First-principles data

According to PBEsol, Co₅NiO₈ in F4̄3m (remark: doubtful: the cell isn't fully relaxed) has an atomic volume of 9.0 Å^3/atom. At the BEEF-vdW level, Y4PdAu2Zn in R-3m (on the lattice of Y4PdCu2Zn) shows an electronic density of states near the Fermi level (within about 0.2 eV) of 0.629 states/eV per atom. According to r2SCAN, B3AlNP3 in Amm2 has a computed Eg (direct) of 0.611 eV. At the BEEF-vdW level, VPt₂SSe₅ in P3m1 (remark: doubtful: it relaxed to a cell whose proportions differ from the given one's by over 8%) shows an electronic density of states near the Fermi level (within about 0.2 eV) of 0.338 states/eV per atom, a spin polarisation in the vicinity of the Fermi level of 67.78 % and a maximum atom-resolved spin moment of 1.458 μB. At the r2SCAN-L level, ReNb₂S₃Se₃ in P3m1 (remark: doubtful: it includes the strain energy of another functional's geometry) shows a ΔEf of -0.72 eV per atom. According to BEEF-vdW, InGa2 in I4/mmm (+3% biaxial strain in the (001) plane) (remark: doubtful: the k-mesh, or the interpolation on it, may be too coarse) has an atomic volume of 23.4 Å^3/atom. According to PBEsol, FeCoB₂ in Pmc2₁ has a spin polarisation in the vicinity of the Fermi level of -63.76 % and a maximum atom-resolved spin moment of 0.999 μB. At the PBEsol level, LaY₅Sc₂O₁₂ in P1 (at 3 GPa) shows an atomic volume of 14.0 Å^3/atom. At the r2SCAN level, Ni₃PdPt₄Pb₄ in I4mm (-1.5% biaxial strain parallel to (100)) shows an electronic density of states near the Fermi level (within about 0.4 eV) of 0.712 states/eV per atom, a total energy per atom referenced to zero strain of 2.855 meV per atom and a half-trace of the in-plane stress tensor (compression negative) of -1.734 GPa. According to MACE-MPA-0 (machine-learned potential), Cr₅Co in Cmmm (remark: not the ground state) has a ΔEf of 0.09 eV per atom. According to r2SCAN, Zr2MnRh in P4/mmm (P4/mmm order with 33% unlike pairs) has an atomic volume of 16.8 Å^3/atom. According to WC, TaIrCu₄ in F4̄3m has an electronic density of states near the Fermi level (within about 0.2 eV) of 0.248 states/eV per atom.